DFT results

Compound & Case & Functional & Remark & Result \\
\hline
Si(100)-(2×1), with one H on each dimer atom & etch step (*Si)SiCl3 + HCl(g) → *SiH + SiCl4(g) (HCl breaking the last Si-Si back bond; once the site has reacted with 2 HCl), 1.18 nm² cell & RPBE//r2SCAN+rVV10 & not checked against measurements & adsorption energy of the reactant in the initial state, negative when bound 0.07 eV \\
α-cristobalite SiO2(101) with 4.9 single silanols per nm² & reaction O-H* + Ir(MeCp)(chd) → O-Ir(chd)* + MeCpH (first ligand exchange; chd = 1,3-cyclohexadiene), 1.63 nm² cell & HSE06-D3(BJ)//r2SCAN+rVV10 & not checked against measurements & ΔE$_{ads}$ before reaction (negative if bound) -1.01 eV; reaction energy ΔE, separated reactants → separated products 1.57 eV; reaction energy ΔE, separated reactants → separated products, at the most favorable site found 1.18 eV; energy of reaction from isolated reactants to adsorbed products, before any product desorbs 0.15 eV; E$_{des}$ (product) 1.42 eV \\